Task: estimate the DFT (r2SCAN) result for an In atom (bonded to 5 O at 2.07 to 2.34 Å) in amorphous In-Ga oxide (In:Ga = 2:1) (defect-free, quenched sample 6) (remark: such values missed their lab check, which had only other elements; a learned potential made the glass).
Answer: indium-115 quadrupolar coupling C_Q -130 MHz and quadrupolar asymmetry parameter η<sub>Q</sub> 0.74

Task: estimate the rev-vdW-DF2 result for the band of the Si-O stretch of O bonded to Hf and Si (one mode per cell) at the reacting site before the step O-H* + O-Hf(OH)3* → (O)2Hf(OH)2* + H2O (earlier: HfCl4 binds at O-H and loses Cl as HCl, then H2O replaces the grafted group's Cl with OH, releasing HCl (three times)) on SiO<sub>2</sub> (amorphous, surface OH: 4.1 nm⁻²) (cell area 1.5 nm²) (remark: not checked against measurements; one small patch, and a learned potential made the glass).
Answer: IR intensity per cell with the field normal to the surface 260 km/mol

Q: What does hybrid DFT (HSE06) give for an ordinary bond between two As atoms in the near-interface region of Al<sub>2</sub>O<sub>3</sub> on (001)-oriented, As-terminated In<sub>0.5</sub>Ga<sub>0.5</sub>As (1.2 Å into the In0.5Ga0.5As from interface 1, the upper As-terminated (001) face of In0.5Ga0.5As against Al2O3, total charge 0, reaction: among the atoms of As-As + NH3, a step that breaks As-Al, O-Al and N-H and forms As-H) (remark: one path at one site in one model; a more direct path may be much lower; the products have a lower arrangement; not checked against measurements)?
A: The E<sub>a</sub>,rev is 0.98 eV.

Q: What does CCSD(T)//ωB97X-D3(BJ) give for the gas-phase dissociative ionization e⁻ + HfCp(NH2)2 → Hf(NH2)2 + Cp⁺ + 2 e⁻ (remark: not checked against measurements; the spin-orbit correction may lower a closed shell slightly too much)?
A: The thermochemical threshold at 0 K is 12.59 eV.

Task: estimate the DFT-PBEsol result for the Bi<sub>Ge</sub>-C<sub>Ge</sub> complex in diamond-cubic germanium (exp. lattice, q = 0, C3v) (remark: the cell may be too small).
Answer: mean bond length d_C–Ge from the defect C to its 3 nearest Ge atoms (64-atom host supercell, 1×1×1 k-mesh) 2.060 angstrom

Task: estimate the DFT (r2SCAN) result for interstitial hydrogen in amorphous indium hafnium oxide (In:Hf = 5:1) (H attached to In (1.82 Å) and a second In (2.25 Å), 2.33 Å from the closest O, charge state q = -1) (remark: a learned potential made the glass; this method's wavenumbers just missed their lab check).
Answer: highest H vibrational frequency in the harmonic approximation 1500 cm⁻¹ and net Bader charge of H -0.46 e

Task: estimate the PBEsol on HSE06 geometries result for the Hf<sub>La</sub>-Hf<sub>La</sub> complex in hexagonal lanthana (space group P-3m1) (charge -1, spin 1/2, about C1 symmetry, nucleus: Hf with 6 O at 2.10 to 2.17 Å, part of the defect, 3.79 Å from the atom with the most spin) (remark: this charge is never the stable one; the cell is far too small for this state).
Answer: net spin within the atom's Voronoi cell 0.003 electrons

Task: estimate the hybrid DFT (HSE06) result for substitutional F on the O site in amorphous Ga-Zn-O (Ga:Zn = 1:1) (E<sub>F</sub> at the conduction band edge, referenced to half the total energies of F<sub>2</sub> and O<sub>2</sub>) (remark: a learned potential made the glass; not checked against measurements).
Answer: standard deviation of the defect formation energy across sites (q = +1) 0.32 eV

Q: What does harmonic transition-state theory on r2SCAN+rVV10//rev-vdW-DF2 give for the reaction Al(C2H5)3* → Al(C2H5)2* + C2H5* on Al-terminated RuAl(100) precovered with 2.5 (EtCp) per nm² (surface cell area 1.61 nm²) (remark: the same calculation in rev-vdW-DF2 missed its lab check on clean surfaces' barriers; the barrier may be far too high, as the path may not begin at the reactant's lowest pose; the layer rearranges into a higher form than its reference, and a lower one may exist; the search may have missed a lower arrangement of the layer; any barrier to entering the layer is left out; no saddle, and the path may rise further; may be too fast, as any rise to the separated fragments isn't counted)?
A: The log10(s<sub>r</sub>) at 300 °C, with s<sub>r</sub> the reactive sticking coefficient without blocking by the layer is -11.6.

Task: estimate the LC-ωPBE-D3(BJ)/SMD//B3LYP-D4 result for the aqueous cleavage of the Ge-O bond of Ge(OH)3-OSiH3 (a cluster model of SiGe's oxide) by HF (4 further explicit waters, etchant at 1 mol/L, associative path) (remark: this method missed its lab check).
Answer: Gibbs energy ΔG of the post-reactive complex relative to the reactants at infinite separation (25 °C) 27.2 kJ mol⁻¹

Task: estimate the rev-vdW-DF2 result for the reaction 2 Ru(Me-amd)2(CO)2(g) + 3 SiH3CH3(g) → Ru2Si3(s) + 4 CH3NCCH2(g) + 3/2 C2H2(g) + 4 HCN(g) + 4 CO(g) + 27/2 H2(g) (Me-amd: N,N'-dimethylacetamidinate) (remark: this method missed its lab check, putting depositions too far uphill).
Answer: electronic energy of reaction 20.40 eV, ΔG at 200 °C with each gas at 1 bar 3.13 eV, ΔG at 300 °C with each gas at 1 bar 0.16 eV and ΔG at 400 °C with each gas at 1 bar -2.84 eV

Task: estimate the r2SCAN+rVV10 result for a shorted MIM structure with ruthenium-terminated RuAl(001) plates and a (001)-oriented P4mm KNbO<sub>3</sub> insulator (16 cation planes thick, ending in NbO2 below and KO above, CsCl-type RuAl strained to fit the film, abrupt single-domain model, polarized away from the top interface, planes counted from the interface that the polarization points away from) (remark: not checked against measurements; the electrode is strained by up to 5.8%).
Answer: out-of-plane polar off-centering of cations relative to anions in cation plane 13 0.08 angstrom, out-of-plane polar off-centering of cations relative to anions in cation plane 14 0.12 angstrom, out-of-plane polar off-centering of cations relative to anions in cation plane 15 0.06 angstrom and out-of-plane polar off-centering of cations relative to anions in cation plane 16 0.15 angstrom

Q: What does r2SCAN+rVV10 give for the reaction B-C + CH3OH → B-OCH3 + H-C of one molecule with one B-C bond in amorphous SiBCN with 8 at.% H (Si<sub>28</sub>B<sub>24</sub>N<sub>54</sub>C<sub>8</sub>H<sub>10</sub> model) (one site chosen for a low TS energy: bond length 1.65 Å, B under attack bound to 2 N and 1 C, departing C bound to 3 B and 1 Si at 103°, 113° and 117° from the bond) (remark: the glass is a bond-switching model; this glass's gap and easiest reactions may be those of defects)?
A: The zero-point energy correction to the pre-reaction complex energy (relative to the free gas and the empty glass) is 0.08 eV, the ZPE correction to the barrier measured from the separated reactants (free gas and empty glass) is -0.04 eV and the zero-point contribution to the energy of reaction (referenced to the isolated molecule and pristine glass) is 0.10 eV.

Task: estimate the DFT-PBEsol result for perovskite SrZrO<sub>3</sub> with 1 N_O and 1 F_O substitutions in 8 formula units (minimum-energy configuration among those sampled, fully optimized, P1 symmetry, a ≤ b ≤ c in pseudocubic notation) (remark: the same calculation in r2SCAN+rVV10 missed its lab check; the cell is polar, so this may be a frozen ferroelectric's response).
Answer: soft TO mode frequency for E ∥ a 206 cm⁻¹, soft-mode frequency ω<sub>s</sub> in the b direction 199 cm⁻¹, frequency of the c-polarised soft phonon 140 cm⁻¹, soft-mode share of the a-axis lattice permittivity 0.22, fraction of the b-axis ionic permittivity due to the soft mode 0.10 and relative weight of the soft mode in the phonon part of the permittivity (E ∥ c) 0.12

Q: What does ωB97M-V//ωB97X-D3(BJ) give for the prereaction complex for gas-phase formation of RhF<sub>3</sub> and HCl from RhClF<sub>2</sub> and HF by protonolysis (on the triplet surface) (remark: not checked against measurements)?
A: The enthalpy at 298 K with respect to the infinitely separated reactants is -54.3 kJ mol⁻¹.

Task: estimate the RPBE result for Ti diffusion along the coincidence interface of Ir(111) with Ti-terminated TiN(111) (commensurate 16:13 interface supercell, rotated 13.9°, TiN strained 0.8%/0.8%) (remark: the same calculation in r2SCAN missed its lab check; an idealized interface; metastable, as the host can rebuild around the defect).
Answer: activation energy for diffusion along [-101] (including any defect formation energy) 3.60 eV, activation energy for diffusion along [1-21] (including any defect formation energy) 3.60 eV, activation energy in the easiest direction minus the bulk value -0.55 eV and activation energy in the easiest direction minus the bulk value, plus the segregation energy -0.41 eV

Q: What does r2SCAN+rVV10//rev-vdW-DF2 give for the reaction N(CH3)2* → CH3NCH2* + H* on Al-terminated Al3Ta(110) precovered with 8.6 O per nm² (1.4 nm² cell) (remark: the same calculation in rev-vdW-DF2 missed its lab check on clean surfaces' barriers; the surface itself rearranges; the layer rearranges into a lower form than its reference; the layer has a lower arrangement that the search missed; counts from the reactant's rearranged layer; the search may have missed a lower arrangement of the layer)?
A: The activation barrier relative to the adsorbed reactant is 1.75 eV.

Task: estimate the ωB97M-V/SMD//B3LYP-D4 result for Si–O bond cleavage by aqueous H<sub>2</sub>F<sub>3</sub>⁻ at Si(OH)<sub>2</sub>-O in the Si(OH)<sub>2</sub>O(SiH<sub>2</sub>O)<sub>2</sub> ring (a cluster model of strained SiO<sub>2</sub>) (3 additional explicit H₂O, etchant at 1 mol L⁻¹, associative reaction path) (remark: this method missed its lab check).
Answer: Gibbs energy change ΔG for forming the prereaction complex from the separated reactants at 25 °C 9.7 kJ mol⁻¹, ΔG<sub>TS1</sub> referenced to the separate reactants (Si–F bond making and H transfer, T = 25 °C) 52.7 kJ mol⁻¹, ΔG(separated reactants → intermediate adduct) at 25 °C 24.3 kJ mol⁻¹, Gibbs free energy of TS2 (Si–O bond cleavage with H transfer) relative to the separated reactants at 25 °C 37.4 kJ mol⁻¹ and Gibbs energy ΔG of the post-reactive complex relative to the reactants at infinite separation (25 °C) -1.1 kJ mol⁻¹

Q: What does PBEsol on r2SCAN geometries give for the point defect Ir<sub>i</sub> in Ti (titanium) (space group P6<sub>3</sub>/mmc) (remark: not checked against measurements)?
A: The E<sub>sol</sub>(Ir) vs. bulk Ir is 0.33 eV.

Task: estimate the RPBE//rev-vdW-DF2 result for Al-terminated Ni<sub>2</sub>Al<sub>3</sub>(10-11) with an adlayer of N(CH<sub>3</sub>)<sub>2</sub> (surface cell area 1.21 nm²) (remark: not checked against measurements).
Answer: mean formation energy per adsorbate at 0.8 per nm², referenced to CH<sub>4</sub>(g), NH<sub>3</sub>(g) and H<sub>2</sub>(g) 1.29 eV, mean formation energy per adsorbate at 1.7 per nm², referenced to CH<sub>4</sub>(g), NH<sub>3</sub>(g) and H<sub>2</sub>(g) 1.24 eV, mean formation energy per adsorbate at 2.5 per nm², referenced to CH<sub>4</sub>(g), NH<sub>3</sub>(g) and H<sub>2</sub>(g) 1.48 eV, mean formation energy per adsorbate at 3.3 per nm², referenced to CH<sub>4</sub>(g), NH<sub>3</sub>(g) and H<sub>2</sub>(g) 1.68 eV, mean formation energy per adsorbate at 4.1 per nm², referenced to CH<sub>4</sub>(g), NH<sub>3</sub>(g) and H<sub>2</sub>(g) 1.87 eV and mean formation energy per adsorbate at 5.0 per nm², referenced to CH<sub>4</sub>(g), NH<sub>3</sub>(g) and H<sub>2</sub>(g) 2.17 eV

Q: What does r2SCAN+rVV10 give for a V_S–NH complex near the a-SiO<sub>2</sub>/monolayer MoS<sub>2</sub> interface (1L-MoS<sub>2</sub> side of interface 1, defect-interface separation 1.5 Å) (remark: one site in one model; a broken-symmetry spin state; not checked against measurements)?
A: The binding energy (positive if bound) relative to a free NH radical (Fermi level at the CBM of monolayer MoS2) is 6.00 eV.

Q: What does DFT (r2SCAN) give for an O atom (bonded to 1 In and 2 Zn; 2.74 Å from the defect) at interstitial H (charge +1; as a hydroxyl; nearest metals In at 2.4 Å, Zn at 2.4 Å, In at 2.7 Å, Zn at 2.7 Å and In at 2.7 Å) in amorphous InZnO_x (In/Zn = 1/1) (remark: such values missed their lab check; a learned potential made the glass)?
A: The electric quadrupole coupling constant C_Q of the O-17 nucleus is 2.19 MHz and the quadrupolar asymmetry parameter η<sub>Q</sub> is 0.18.

Task: estimate the rev-vdW-DF2 result for HCO(ads) on Ru(10-15) at a preadsorbed DMBD coverage of 1.2 nm⁻² (1.69 nm² cell, dmbd: 2,3-dimethylbutadiene) (remark: this method missed its lab check on clean surfaces; the clean surface's cell may differ in width).
Answer: adsorption energy penalty vs. the clean surface (positive = weaker binding) -0.06 eV

Task: estimate the HSE06 on r2SCAN geometries result for an O atom (bonded to 3 In and 1 Zn; 3.28 Å from the defect) at two interstitial H from a split H2 (charge 0; as one H on metal and a hydroxyl; the metals nearest to either H are Zn at 1.8 Å, In at 2.0 Å, Zn at 2.5 Å, In at 2.6 Å and In at 2.6 Å) in amorphous InZnO_x (In/Zn = 2/1) (remark: such values missed their lab check; a learned potential made the glass).
Answer: electric quadrupole coupling constant C_Q of the O-17 nucleus -1.89 MHz

Task: estimate the optB88-vdW//rev-vdW-DF2 result for the reaction SiH2I2* → SiHI2* + H* on Ni-terminated δ-Ni2Si(100) (axes b < a < c) precovered with 5.7 CO per nm² (1.05 nm² cell) (remark: not checked against measurements; the layer rearranges into a higher form than its reference, and a lower one may exist; it may split as it lands).
Answer: energy of reaction with all species adsorbed separately -0.22 eV

Task: estimate the r2SCAN+rVV10 result for a single F-for-S substitution in a freestanding 2H-MoS<sub>2</sub> monolayer strained in plane to ε<sub>xx</sub> = ε<sub>yy</sub> = +4%.
Answer: most stable charge state for E<sub>F</sub> at midgap 0.00 e

Q: What does hybrid DFT (HSE06) give for the Sn<sub>C</sub>-V<sub>C</sub> complex in diamond (carbon) (charge 0, spin 1, about D3d symmetry, nucleus: C with 4 C at 1.52 to 1.55 Å, 2.4 Å from the atom with the most spin, mean of 12 alike)?
A: The isotropic ¹³C hyperfine coupling constant is 4.74 MHz, the axial component b of the carbon-13 hyperfine tensor (A∥ = a + 2b) is 1.18 MHz, the net spin within the atom's Voronoi cell is 0.015 electrons, the PAW-sphere s spin population of the atom is 0.002 electrons and the site-projected net spin of p character (PAW sphere) is 0.011 electrons.

Task: estimate the DFT (r2SCAN) result for Sn migration by the vacancy mechanism in Mo3Al (space group Pm-3n) (on Mo's site, paired with a vacancy of Mo) (remark: not checked against measurements).
Answer: binding energy of the solute–vacancy pair (positive values mean binding) 1.62 eV

Q: What does r2SCAN on PBEsol geometries give for randomly placed Zr atoms on W sites in W (space group Im-3m) (12.0 per 100 lattice sites)?
A: The Fermi-level DOS per atom is 0.38 states/(eV atom).

Q: What does DFT-PBEsol give for W5Si3 (space group I4/mcm) (W5Si3-type structure, in shear on (110) along [1-11], other stresses relaxed)?
A: The shear component of the Cauchy stress at an imposed shear strain of 21% is 18.6 GPa and the shear component of the Cauchy stress at an imposed shear strain of 21.9% is 18.6 GPa.

Q: What does DFT (r2SCAN) give for the Be<sub>Ga</sub>-Ca<sub>Ga</sub> complex in monoclinic gallium(III) oxide (charge 0, at a 6-fold site of Ga and a 4-fold site of Ga, C1 symmetry, local vibrational mode: the highest of 2) (remark: its lab check passed, but had no case like this)?
A: The harmonic vibrational frequency is 923 cm⁻¹ and the harmonic wavenumber after ¹⁶O → ¹⁸O isotopic substitution of one oxygen atom 1.56 Å from the defect's beryllium is 914 cm⁻¹.

Q: What does r2SCAN+rVV10 give for a shorted capacitor of tetragonal (P4mm) PbZr0.5Ti0.5O3 (001) between Pt(001) electrodes (16 cation planes thick, ending in (Zr,Ti)O2 below and PbO above, ordered alloy, fcc Pt strained to fit the film, abrupt single-domain model, polarized toward the top interface, planes counted from the interface that the polarization points away from) (remark: not checked against measurements)?
A: The average Bader charge of the cations in cation plane 7 is 2.46 e, the average Bader charge of the cations in cation plane 8 is 1.40 e, the average Bader charge of the cations in cation plane 9 is 2.46 e, the average Bader charge of the cations in cation plane 10 is 1.40 e, the average Bader charge of the cations in cation plane 11 is 2.46 e and the average Bader charge of the cations in cation plane 12 is 1.40 e.